Crystal & Case & Theory & Remark & Change in ionisation energy from the bare film (from the bulk band edge, mean of both faces) [eV] \\
\hline
vacuum-separated ZrO2 (001) slab containing 6 cation planes and constructed from the antipolar orthorhombic structure (space group Pbca) & indexing cell 10.1 Å × 5.3 Å × 5.1 Å, HF uptake of 2 per 53 Å² per side & r2SCAN+rVV10 & not checked against measurements; the bare film is only metastable; sensitive to the arrangement of H & 0.12 \\